Computed values

[r2SCANh] luzonite-type InGa3P4: electronic dielectric constant = 9.01, lowest zone-center optical phonon frequency = 89 1/cm, maximum zone-center phonon frequency with LO-TO splitting = 387 1/cm
[r2SCAN0] Ba2GeO4 (I4/mmm): electronic dielectric constant = 3.74, lowest zone-center optical phonon frequency = 108 1/cm, maximum zone-center phonon frequency with LO-TO splitting = 670 1/cm
[DFT-r2SCAN] Zr3SnO8 (P1): electronic dielectric constant = 4.70, lowest zone-center optical phonon frequency = 107 1/cm, maximum zone-center phonon frequency with LO-TO splitting = 778 1/cm, average frequency of the IR-active modes = 244 1/cm
[DFT-r2SCAN] Ba4Sr2Lu3Bi3O18 (No. 8): electronic dielectric constant = 4.54, lowest zone-center optical phonon frequency = 10 1/cm, maximum zone-center phonon frequency with LO-TO splitting = 687 1/cm, lowest IR-active phonon frequency = 10 1/cm
[r2SCANh] CdZn3S4 (cadmium zinc sulfide) (No. 31): electronic dielectric constant = 5.16, lowest zone-center optical phonon frequency = 56 1/cm, maximum zone-center phonon frequency with LO-TO splitting = 345 1/cm
[r2SCANh] K2TeO3 (P-3): electronic dielectric constant = 2.65, lowest zone-center optical phonon frequency = 73 1/cm, maximum zone-center phonon frequency with LO-TO splitting = 790 1/cm
[HSE06, on the structure from r2SCAN] wolframite-type NiWO4: electronic dielectric constant = 5.02
[r2SCANh] Ba2WO5 (barium tungsten oxide) (No. 62): electronic dielectric constant = 4.05, lowest zone-center optical phonon frequency = 41 1/cm, maximum zone-center phonon frequency with LO-TO splitting = 864 1/cm